Task: estimate the vdW-DF3-opt2 result for Au4CuGa [Cmmm] (remark: doubtful: it includes the strain energy of another functional's geometry).
Answer: energy of formation -0.08 eV/atom

Q: What does AM05 give for tetragonal NiRh2Ta [I4/mmm]?
A: The energy of formation is -0.44 eV/atom.

Q: What does DFT-HSE06 give for Hf3Co2Au3 [P-62m] (remark: doubtful: it includes the strain energy of another functional's geometry)?
A: The energy of formation is -0.38 eV/atom.

Q: What does WC give for rhombohedral W3Ti [R-3m] (remark: doubtful: it includes the strain energy of another functional's geometry)?
A: The energy of formation is -0.07 eV/atom.

Task: estimate the DFT-PBEsol result for La6AlSb2 [P-62m].
Answer: energy of formation -0.67 eV/atom

Q: What does DFT-r2SCAN give for tetragonal TiHfGe2Se8 [I-4]?
A: The energy of formation is -0.61 eV/atom.

Task: estimate the PET-OMAD-S (machine-learned potential) result for RhGeTe [Pbca].
Answer: energy of formation -0.53 eV/atom

Q: What does DFT-PBEsol give for tetragonal NiPt3Ti4Ge4 [P-4m2]?
A: The energy of formation is -0.84 eV/atom.

Task: estimate the PET-MAD-S 1.6 (machine-learned potential) result for hexagonal NbScHfB6 [P-6m2].
Answer: energy of formation -1.00 eV/atom

Q: What does rev-vdW-DF2 give for Zr2TaS5Te [Cm] (remark: doubtful: it includes the strain energy of another functional's geometry)?
A: The energy of formation is -1.43 eV/atom.

Q: What does DFT-r2SCAN give for tetragonal Mg8CaSrGe6 [I4/mmm]?
A: The energy of formation is -0.44 eV/atom.

Q: What does DFT-PBEsol give for hexagonal B4As3P [P63mc]?
A: The energy of formation is -0.11 eV/atom.